Simulation summary

Within MACE-MPA-0 (machine-learned potential), cubic MgIrPtZn (F-43m) is found to have a frequency of the lowest Γ-point optical mode (negative values denote imaginary frequencies) of 127.4 cm⁻¹.
Within MACE-MPA-0 (machine-learned potential), ReNi5 (Cmmm) is found to have a frequency of the lowest Γ-point optical mode (negative values denote imaginary frequencies) of 143.9 cm⁻¹.
Within PET-MAD-S 1.6 (machine-learned potential), cubic TiRh7 (Fm-3m) (+1% biaxial strain in the (001) plane) is found to have a frequency of the lowest Γ-point optical mode (negative values denote imaginary frequencies) of 98.69 cm⁻¹.
cubic perovskite calcium zirconate was studied in rigid-ion Morse (force field), where its frequency of the lowest Γ-point optical mode (negative values denote imaginary frequencies) equals -92.63 cm⁻¹.
monoclinic ordered Ge0.625Si0.375 (Cm) (+2% biaxial strain in the (010) plane, other dimensions held) was studied in DFT (PBEsol), where its frequency of the lowest Γ-point optical mode (negative values denote imaginary frequencies) equals 69.93 cm⁻¹.
Within DFT (r2SCAN), Nb2AsP (Pc) is found to have a frequency of the lowest Γ-point optical mode (negative values denote imaginary frequencies) of 142.6 cm⁻¹.
Within DFT (r2SCAN), Ga2SiTe (I-42d) (+2% uniaxial strain along [001]) is found to have a frequency of the lowest Γ-point optical mode (negative values denote imaginary frequencies) of 65.69 cm⁻¹.
orthorhombic Sc2Ni2Sn (Cmmm) was studied in DFT (r2SCAN), where its frequency of the lowest Γ-point optical mode (negative values denote imaginary frequencies) equals 100.5 cm⁻¹.
rhombohedral Sc2CdO4 (R3m) (on the lattice of Sc2ZnO4) was studied in DFT (PBEsol), where its frequency of the lowest Γ-point optical mode (negative values denote imaginary frequencies) equals 27.79 cm⁻¹, its mean high-frequency relative permittivity equals 4.774, its zero-frequency electronic refractive index (directional average) equals 2.185 and its refractive index difference n_e − n_o equals 0.017.
Within PET-MAD-S 1.6 (machine-learned potential), HfIn5 (Cmmm) is found to have a frequency of the lowest Γ-point optical mode (negative values denote imaginary frequencies) of 39.36 cm⁻¹.
Within rev-vdW-DF2, hexagonal nitrogen (P6_3/mmc) (+3% uniaxial strain along [11-20]) is found to have a frequency of the lowest Γ-point optical mode (negative values denote imaginary frequencies) of -50.30 cm⁻¹.
trigonal K2AgIrCl6 (P-3m1) (+1% uniaxial strain along [1-100]) was studied in hybrid DFT (HSE06), where its frequency of the lowest Γ-point optical mode (negative values denote imaginary frequencies) equals -38.60 cm⁻¹.
Be2STe (I-42d) was studied in GAM, where its frequency of the lowest Γ-point optical mode (negative values denote imaginary frequencies) equals 122.4 cm⁻¹, its mean high-frequency relative permittivity equals 6.497, its zero-frequency electronic refractive index (directional average) equals 2.549 and its refractive index difference n_e − n_o equals 0.008.
Sr2Bi3 (Immm) (on the lattice of Ba2Bi3) was studied in PET-OMat-S (machine-learned potential), where its frequency of the lowest Γ-point optical mode (negative values denote imaginary frequencies) equals 41.93 cm⁻¹.
Within DFT (r2SCAN), orthorhombic Ta5Pb (Cmmm) is found to have a frequency of the lowest Γ-point optical mode (negative values denote imaginary frequencies) of 64.62 cm⁻¹.
CaCo2Si2 (I4/mmm) (+2.4% biaxial strain in the (001) plane) was studied in DFT (r2SCAN), where its frequency of the lowest Γ-point optical mode (negative values denote imaginary frequencies) equals 204.9 cm⁻¹.
CaSc2HfO6 (R-3) was studied in DFT (PBEsol), where its frequency of the lowest Γ-point optical mode (negative values denote imaginary frequencies) equals 120.0 cm⁻¹, its mean high-frequency relative permittivity equals 3.925, its zero-frequency electronic refractive index (directional average) equals 1.981 and its refractive index difference n_e − n_o equals -0.306.
tetragonal Rb2CaCl2I2 (I4/mmm) (at 6 GPa) was studied in DFT (r2SCAN), where its frequency of the lowest Γ-point optical mode (negative values denote imaginary frequencies) equals 42.30 cm⁻¹, its mean high-frequency relative permittivity equals 3.188, its zero-frequency electronic refractive index (directional average) equals 1.785 and its refractive index difference n_e − n_o equals 0.051.
Within DFT (PBEsol), tetragonal CaFe2Si2 (I4/mmm) (+2% uniaxial strain along [100], other dimensions held) is found to have a frequency of the lowest Γ-point optical mode (negative values denote imaginary frequencies) of 190.6 cm⁻¹.
Within hybrid DFT (HSE06), tetragonal RbIn4I5 (I4/m) (+2.25% biaxial strain in the (001) plane, other dimensions held) is found to have a frequency of the lowest Γ-point optical mode (negative values denote imaginary frequencies) of 17.85 cm⁻¹.
tetragonal BaFe2Sb2 (I4/mmm) was studied in DFT (PBEsol) (remark: not the ground state), where its frequency of the lowest Γ-point optical mode (negative values denote imaginary frequencies) equals -49.94 cm⁻¹.
rhombohedral ordered CdS0.6Se0.4 (R-3m) was studied in PET-MAD-S 1.6 (machine-learned potential), where its frequency of the lowest Γ-point optical mode (negative values denote imaginary frequencies) equals 44.00 cm⁻¹.
Within DFT (PBEsol), monoclinic Mg2LaTaO6 (P2_1/c) is found to have a frequency of the lowest Γ-point optical mode (negative values denote imaginary frequencies) of -61.16 cm⁻¹, a mean high-frequency relative permittivity of 4.525 and a zero-frequency electronic refractive index (directional average) of 2.127.
Within DFT (r2SCAN), orthorhombic Hf2NbN3 (Immm) is found to have a frequency of the lowest Γ-point optical mode (negative values denote imaginary frequencies) of 98.04 cm⁻¹.